compound  space group  method  remark  (ρ₀λ)_a, constant mean free path [×10⁻¹⁶ Ω m²]  ρ₀λ product along b (constant mean free path approximation) [×10⁻¹⁶ Ω m²]  ρλ along the c axis at constant λ [×10⁻¹⁶ Ω m²]  direction-averaged ρ₀λ product (constant mean free path approximation) [×10⁻¹⁶ Ω m²]
WPt2  Immm  r2SCAN  not checked against measurements  5.08  11.1  19.2  8.86